Relaxed structures from a DFT study of a vacancy of O next to interstitial H in Y2O3 (Ia-3)

They can include metastable forms, forms that only their symmetry keeps from distorting, and reference structures, such as a clean host or a free molecule. Many lattices were held, and may come from another functional. Learned potentials proposed many of the starting structures, and made any amorphous part.

A supercell with the defect (1 H, 47 O and 32 Y atoms, charge -1), relaxed in r2SCAN:
80
Lattice="0 10.6089 0 0 0 -10.6089 -10.6089 0 0" pbc="T T T"
Y -10.563 0.025 -10.596
Y -2.659 2.313 -10.606
Y -2.723 7.669 -10.514
Y -5.153 10.451 -10.524
O -3.81 3.916 -9.56
O -9.117 6.675 -9.571
O -1.363 9.219 -9.623
O -1.064 1.479 -9.235
O -9.602 3.829 -9.241
O -4.324 6.668 -9.211
O -6.441 9.129 -9.207
H -3.85 9.152 -9.17
O -3.951 1.129 -9.088
O -6.704 4.205 -9.125
O -1.401 6.359 -9.092
O -9.227 9.552 -9.096
Y -5.296 2.668 -8.262
Y -10.597 7.955 -8.308
Y -8.295 5.302 -7.96
Y -3.005 5.292 -7.954
Y -2.373 10.515 -8.034
Y -7.67 10.565 -7.904
Y -5.212 8.035 -7.673
Y -0.014 2.628 -7.623
O -9.25 1.039 -6.776
O -1.375 4.248 -6.796
O -6.664 6.351 -6.822
O -6.36 1.488 -6.68
O -4.262 3.817 -6.661
O -9.554 6.791 -6.682
O -1.053 9.094 -6.699
O -3.903 9.617 -6.675
O -1.517 1.36 -6.359
O -9.118 3.926 -6.351
O -3.788 6.698 -6.353
O -6.757 9.222 -6.327
Y -5.304 0.003 -5.28
Y -7.962 2.313 -5.303
Y -2.648 2.986 -5.301
Y -5.304 5.324 -5.312
Y -0.004 5.307 -5.308
Y -7.939 7.613 -5.322
Y -2.651 8.31 -5.288
Y -0.017 10.607 -5.315
O -6.798 3.931 -4.268
O -9.097 9.236 -4.263
O -3.81 1.392 -4.241
O -1.489 6.683 -4.247
O -9.572 1.495 -3.933
O -1.051 3.816 -3.93
O -6.352 6.793 -3.934
O -4.263 9.112 -3.92
O -6.684 1.063 -3.799
O -3.934 4.269 -3.793
O -9.234 6.353 -3.814
O -1.362 9.564 -3.813
Y -5.303 2.641 -2.967
Y -10.605 7.962 -2.98
Y -2.978 0.006 -2.66
Y -7.621 5.302 -2.658
Y -8.27 0.004 -2.639
Y -2.317 5.328 -2.633
Y -0.008 2.659 -2.319
Y -5.298 7.94 -2.323
O -1.359 1.052 -1.498
O -9.257 4.284 -1.5
O -3.94 6.338 -1.467
O -6.64 9.534 -1.484
O -4.238 1.458 -1.36
O -6.386 3.794 -1.384
O -1.06 6.826 -1.362
O -9.539 9.135 -1.382
O -9.108 1.416 -1.086
O -3.766 9.199 -1.15
O -1.509 3.936 -1.047
O -6.811 6.665 -1.05
Y -7.997 3.005 -0.007
Y -5.316 5.271 -0.004
Y -0.029 5.33 0
Y -7.953 8.306 -0.003

A supercell with the defect (1 H, 47 O and 32 Y atoms, charge -1), relaxed in HSE06:
80
Lattice="0 10.6089 0 0 0 -10.6089 -10.6089 0 0" pbc="T T T"
Y -10.566 0.026 -10.593
Y -2.66 2.31 -10.607
Y -2.72 7.671 -10.514
Y -5.152 10.45 -10.524
O -3.813 3.917 -9.559
O -9.12 6.677 -9.569
O -1.362 9.221 -9.611
O -1.066 1.478 -9.235
O -9.597 3.834 -9.242
O -4.311 6.667 -9.213
O -6.438 9.129 -9.21
H -3.848 9.15 -9.167
O -3.951 1.129 -9.09
O -6.703 4.21 -9.13
O -1.398 6.36 -9.095
O -9.228 9.551 -9.094
Y -5.295 2.672 -8.266
Y -10.598 7.955 -8.308
Y -8.299 5.302 -7.96
Y -3.005 5.292 -7.956
Y -2.374 10.515 -8.03
Y -7.668 10.564 -7.904
Y -5.211 8.032 -7.674
Y -0.012 2.627 -7.62
O -9.248 1.037 -6.77
O -1.376 4.246 -6.794
O -6.668 6.348 -6.816
O -6.359 1.487 -6.68
O -4.259 3.819 -6.664
O -9.553 6.787 -6.682
O -1.055 9.095 -6.695
O -3.905 9.607 -6.673
O -1.51 1.364 -6.356
O -9.122 3.924 -6.352
O -3.79 6.695 -6.356
O -6.758 9.221 -6.332
Y -5.305 0 -5.282
Y -7.962 2.309 -5.303
Y -2.648 2.99 -5.301
Y -5.304 5.322 -5.313
Y -0.004 5.306 -5.308
Y -7.939 7.609 -5.322
Y -2.652 8.31 -5.288
Y -0.018 10.608 -5.312
O -6.796 3.93 -4.265
O -9.1 9.235 -4.261
O -3.816 1.391 -4.243
O -1.484 6.683 -4.246
O -9.57 1.493 -3.931
O -1.053 3.819 -3.93
O -6.352 6.791 -3.934
O -4.262 9.113 -3.92
O -6.686 1.062 -3.8
O -3.933 4.266 -3.795
O -9.231 6.354 -3.817
O -1.366 9.561 -3.814
Y -5.305 2.64 -2.97
Y -10.605 7.963 -2.985
Y -2.984 0.006 -2.66
Y -7.617 5.304 -2.659
Y -8.276 0.006 -2.637
Y -2.314 5.329 -2.633
Y -0.011 2.658 -2.316
Y -5.298 7.942 -2.321
O -1.363 1.053 -1.495
O -9.255 4.282 -1.501
O -3.938 6.344 -1.468
O -6.644 9.531 -1.482
O -4.235 1.455 -1.362
O -6.382 3.803 -1.387
O -1.057 6.822 -1.365
O -9.541 9.139 -1.381
O -9.118 1.418 -1.085
O -3.768 9.201 -1.148
O -1.507 3.937 -1.047
O -6.808 6.668 -1.05
Y -8 3.013 -0.012
Y -5.313 5.275 -0.005
Y -0.028 5.332 -0.001
Y -7.953 8.31 -0.003

A supercell with the defect (1 H, 47 O and 32 Y atoms, charge -1), relaxed in PBEsol:
80
Lattice="0 10.6089 0 0 0 -10.6089 -10.6089 0 0" pbc="T T T"
Y -10.563 0.028 -10.593
Y -2.66 2.309 -10.608
Y -2.722 7.665 -10.514
Y -5.147 10.444 -10.528
O -3.816 3.917 -9.555
O -9.122 6.678 -9.569
O -1.364 9.22 -9.612
O -1.072 1.475 -9.233
O -9.599 3.838 -9.242
O -4.312 6.671 -9.211
O -6.441 9.14 -9.205
H -3.851 9.154 -9.173
O -3.955 1.13 -9.098
O -6.705 4.194 -9.132
O -1.401 6.362 -9.1
O -9.227 9.548 -9.1
Y -5.291 2.672 -8.262
Y -10.597 7.955 -8.311
Y -8.301 5.3 -7.96
Y -3.007 5.294 -7.954
Y -2.369 10.515 -8.035
Y -7.676 10.551 -7.891
Y -5.21 8.036 -7.669
Y -0.012 2.627 -7.618
O -9.248 1.041 -6.768
O -1.377 4.246 -6.789
O -6.669 6.347 -6.814
O -6.363 1.48 -6.685
O -4.258 3.822 -6.664
O -9.552 6.782 -6.684
O -1.056 9.101 -6.699
O -3.902 9.61 -6.676
O -1.507 1.366 -6.356
O -9.126 3.922 -6.354
O -3.795 6.699 -6.356
O -6.747 9.216 -6.325
Y -5.303 0.002 -5.281
Y -7.961 2.307 -5.304
Y -2.646 2.993 -5.3
Y -5.304 5.323 -5.313
Y -0.003 5.306 -5.308
Y -7.94 7.606 -5.323
Y -2.65 8.314 -5.289
Y -0.017 10.607 -5.313
O -6.79 3.929 -4.265
O -9.103 9.234 -4.259
O -3.817 1.393 -4.24
O -1.479 6.686 -4.245
O -9.568 1.489 -3.93
O -1.054 3.824 -3.928
O -6.353 6.788 -3.933
O -4.259 9.119 -3.919
O -6.685 1.066 -3.806
O -3.931 4.267 -3.799
O -9.229 6.356 -3.821
O -1.365 9.561 -3.818
Y -5.304 2.642 -2.972
Y -10.603 7.964 -2.987
Y -2.983 0.007 -2.661
Y -7.613 5.304 -2.66
Y -8.276 0.007 -2.638
Y -2.31 5.33 -2.633
Y -0.011 2.659 -2.315
Y -5.297 7.939 -2.32
O -1.362 1.056 -1.491
O -9.254 4.283 -1.496
O -3.936 6.343 -1.461
O -6.642 9.528 -1.479
O -4.233 1.452 -1.363
O -6.388 3.807 -1.388
O -1.058 6.82 -1.367
O -9.537 9.143 -1.381
O -9.118 1.422 -1.091
O -6.802 6.668 -1.051
O -3.772 9.199 -1.149
O -1.502 3.936 -1.048
Y -8.009 3.021 -0.017
Y -5.315 5.274 -0.003
Y -0.03 5.335 -0.001
Y -7.951 8.314 -0.002

A supercell with the defect (1 H, 47 O and 32 Y atoms, charge -1), relaxed in RPBE:
80
Lattice="0 10.6089 0 0 0 -10.6089 -10.6089 0 0" pbc="T T T"
Y -10.563 0.026 -10.595
Y -7.987 2.985 -10.607
Y -2.725 7.67 -10.512
Y -5.159 10.458 -10.521
O -3.804 3.921 -9.567
O -9.108 6.671 -9.574
O -1.37 9.22 -9.625
O -1.063 1.486 -9.239
O -9.599 3.814 -9.245
O -4.328 6.675 -9.214
O -6.441 9.129 -9.211
H -3.853 9.154 -9.172
O -3.956 1.127 -9.082
O -6.701 4.202 -9.118
O -1.396 6.352 -9.086
O -9.231 9.56 -9.09
Y -5.3 2.666 -8.263
Y -10.596 7.953 -8.307
Y -8.293 5.3 -7.959
Y -3.005 5.291 -7.954
Y -2.375 10.513 -8.037
Y -7.667 10.578 -7.914
Y -5.212 8.04 -7.675
Y -0.014 2.627 -7.624
O -9.252 1.037 -6.785
O -1.374 4.252 -6.802
O -6.661 6.347 -6.831
O -6.358 1.497 -6.679
O -4.267 3.809 -6.658
O -9.558 6.795 -6.679
O -1.05 9.086 -6.695
O -3.906 9.621 -6.68
O -1.524 1.357 -6.355
O -9.113 3.929 -6.346
O -3.784 6.695 -6.35
O -6.767 9.228 -6.328
Y -5.309 0.002 -5.28
Y -7.963 2.314 -5.303
Y -2.647 2.985 -5.302
Y -5.304 5.324 -5.313
Y -0.004 5.307 -5.308
Y -7.94 7.614 -5.325
Y -2.652 8.309 -5.288
Y -0.018 10.606 -5.316
O -6.804 3.935 -4.271
O -1.495 6.68 -4.251
O -9.092 9.237 -4.27
O -3.807 1.389 -4.246
O -9.576 1.499 -3.935
O -1.045 3.809 -3.932
O -6.349 6.801 -3.937
O -4.27 9.105 -3.924
O -6.683 1.06 -3.792
O -3.936 4.274 -3.786
O -9.236 6.347 -3.806
O -1.361 9.568 -3.806
Y -5.303 2.642 -2.967
Y -10.606 7.96 -2.98
Y -2.979 0.008 -2.661
Y -7.622 5.299 -2.655
Y -8.27 0 -2.641
Y -2.316 5.328 -2.632
Y -0.005 2.659 -2.319
Y -5.299 7.941 -2.322
O -1.357 1.048 -1.504
O -9.255 4.282 -1.503
O -3.943 6.335 -1.474
O -6.64 9.542 -1.489
O -4.247 1.466 -1.356
O -6.381 3.783 -1.377
O -1.054 6.831 -1.358
O -9.545 9.126 -1.38
O -9.096 1.405 -1.08
O -3.76 9.204 -1.147
O -1.512 3.938 -1.041
O -6.817 6.662 -1.043
Y -2.66 2.315 0.001
Y -5.316 5.269 -0.005
Y -0.024 5.327 -0.001
Y -7.954 8.306 -0.005
